{"formula": "Cd2GaNaO4", "sg": "#121", "xc": "GGA-PBEsol", "E_f [eV/atom]": -1.47}
{"formula": "BLiO3Zn", "sg": "#2", "xc": "r²SCAN", "E_f [eV/atom]": -2.26}
{"formula": "Hf2InN2", "sg": "#10", "xc": "PET-OMat-S (machine-learned potential)", "remark": "doubtful: it includes the strain energy of another functional's geometry", "E_f [eV/atom]": -1.12}
{"formula": "CaCo2GaSi", "sg": "#107", "xc": "BEEF-vdW", "E_f [eV/atom]": -0.41}